Simulation summary

Crystal & Symmetry & Case & Theory & Remark & Result \\
\hline
V6IrAu & Pm-3 & neutral Ir-on-Au antisite, 32-atom cell & r2SCAN+rVV10+SOC & - & density of states within about 0.4 eV of the Fermi energy 0.932 states/eV per atom \\
ScCuIn & P63/mmc & neutral In vacancy, 36-atom cell, from the pure elements & HSE06 & doubtful: it includes the strain energy of another functional's geometry & formation energy 2.13 eV \\
Zr$_2$Sc$_2$N$_3$ & - & (001) thin film, thickness t ≈ 11 Å (ordered-cell indices), Hf substitution at the outermost Zr sites & r2SCAN & - & density of states within about 0.2 eV of the Fermi energy 0.482 states/eV per atom \\
Li3PSSe3 & Cm & - & CAM-B3LYP & - & calculated band gap 6.11 eV \\
Al$_5$Ga$_2$Sb$_7$ & R3m & Pb$_{Al}$ center (site 3 of 5), Pb doping level: 20% & r2SCAN & - & unit-cell edge length a 4.391 Å; c 77.79 Å; average nearest-neighbor distance at the 4-coordinate dopant site 2.998 Å; lattice volume change on a per-atom basis 5.570 % \\
AgNa$_3$Te$_4$O$_{14}$ & C2/m & - & SevenNet-0 (machine-learned potential) & - & ΔH$_f$ -1.15 eV atom⁻¹ \\
lapieite (NiCuSbS$_3$) & - & - & PET-OMat-S (machine-learned potential) & - & volume 18.9 Å^3/atom \\
L12 Cu$_3$Au & - & Mg$_{Cu}$ center, Mg doping level: 16.7% & OFR2 & - & density of states within about 0.4 eV of the Fermi energy 0.302 states/eV per atom \\
AgPt$_3$Ca$_2$Ge$_4$ & P$\bar{4}$m2 & V$_{Pt}$ (q = 0) center (4-fold site), 30-site supercell & PBEsol & - & density of states within about 0.4 eV of the Fermi energy 0.456 states/eV per atom \\
Ga$_3$ZnHf$_3$ & C2/m & (001) slab, 12.3-Å-thick slab & HSE06 & doubtful: it includes the strain energy of another functional's geometry & γ$_{surf}$ 2.03 J m-2 \\
NiZrSi & P4/nmm & Pt$_{Ni}$ center, substitution level 1/8 & PBEsol & - & density of states within about 0.4 eV of the Fermi energy 0.590 states/eV per atom \\
NbRh & P4/mmm & (101) surface, 4.6 Å film & HSE12s+SOC & doubtful: it includes the strain energy of another functional's geometry & γ$_{surf}$ 2.33 J m-2 \\
AuPt$_2$ & - & (0001) thin film, ≈14-Å-thick layer, film plane {111} in the underlying cubic frame, outermost Pt exchanged for Ir & PBEsol & - & density of states within about 0.2 eV of the Fermi energy 1.661 states/eV per atom \\
AlMoTa₂N₂ & P2₁/m, no. 11 & titanium-on-tantalum substitution (site 1 of 2), substituted fraction x = 1/8 & PBEsol & - & energy of substitution -1.42 eV \\
monoclinic HfO$_2$ & - & Y$_{Hf}$ center, Y doping level: 12.5% & LDA & doubtful & total magnetic moment per cell 0.017 Bohr magnetons; maximum site-projected spin moment 0.003 Bohr magnetons \\
Al$_3$Ga$_2$IrSc$_3$ & - & (10$\bar{1}$0) thin film, thickness t ≈ 12 Å (ordered-cell indices), In substitution at the outermost Ga sites & LDA & - & workfunction 3.98 eV \\
Ga$_2$MoNb$_2$ & P4/mbm & (100) slab, 10.1-Å-thick slab & PBEsol & - & γ$_{surf}$ 2.63 J m-2 \\
wolframite-type TaScO$_4$ & - & Ir$_{Ta}$ center, Ir doping level: 12.5% & r2SCAN+rVV10 & - & total magnetic moment per cell 2 Bohr magnetons; maximum site-projected spin moment 0.928 Bohr magnetons \\
CuRuTa & I4mm & Pt$_{Ru}$ center, substitution level 1/9 & HSE06 & - & density of states within about 0.4 eV of the Fermi energy 0.346 states/eV per atom \\
ReK₃H₆ & Fm3̄m, no. 225 & rubidium-on-potassium substitution (6-fold site), substituted fraction x = 1/12 & HSE06 & - & total magnetic moment per cell 8 Bohr magnetons; maximum site-projected spin moment 0.717 Bohr magnetons \\
B19 PdTi & - & - & AM05 & - & density of states within about 0.4 eV of the Fermi energy 1.177 states/eV per atom \\
Fe$_4$Mn$_3$ & R3 & Ni$_{Fe}$ center (site 2 of 2), substitution level 1/20 & PBEsol & doubtful & density of states within about 0.4 eV of the Fermi energy 1.337 states/eV per atom; spin polarisation of the electronic states near the Fermi level 20.57 %; total magnetic moment per cell 44.12 Bohr magnetons; maximum site-projected spin moment 2.139 Bohr magnetons \\
Hf2CuIn & I4/mmm & (100) surface, 11.0 Å film & r2SCAN & - & workfunction 4.09 eV \\
Cu$_6$Ni$_5$Rh & P2/m & - & SevenNet-l3i5 (machine-learned potential) & - & ΔH$_f$ 0.03 eV atom⁻¹ \\
In$_6$YLa$_5$ & Immm & (010) slab, 7.7-Å-thick slab & r2SCAN & - & density of states within about 0.2 eV of the Fermi energy 0.788 states/eV per atom \\
Cr$_4$Mo$_3$V$_2$ & P$\bar{3}$m1 & (10$\bar{1}$0) slab, 10.9-Å-thick slab & PBEsol & - & γ$_{surf}$ 3.47 J m-2 \\
AuTi$_4$SiN$_2$ & P$\bar{6}$m2 & - & PBEsol & - & density of states within about 0.4 eV of the Fermi energy 0.494 states/eV per atom \\
ZnAu$_2$Sc & Fm$\bar{3}$m & - & HISS & - & density of states within about 0.2 eV of the Fermi energy 0.371 states/eV per atom; mean Fermi speed 9.487 10⁵ m/s \\
In$_2$AgCa$_3$ & P4/mmm & (110) slab, 7.8-Å-thick slab & PBEsol & doubtful & density of states within about 0.2 eV of the Fermi energy 0.636 states/eV per atom \\
TaWS3Se & Pm & sheet, 1 layer & r2SCAN+D3(BJ) & - & ΔH$_f$ -0.95 eV atom⁻¹ \\
Ni$_3$Co$_8$Fe & P$\bar{3}$1m & - & PBEsol & - & single-crystal elastic constant C13 129.6 GPa; single-crystal elastic constant C33 443.1 GPa; single-crystal elastic constant C44 94.30 GPa; maximum site-projected spin moment 2.421 Bohr magnetons; Poisson's ratio (Voigt–Reuss–Hill average) 0.295; isotropic aggregate V$_P$ 6.422 km/s \\
Sn$_3$Ge$_4$ & C2/m & - & PBEsol & - & volume 27.7 Å^3/atom \\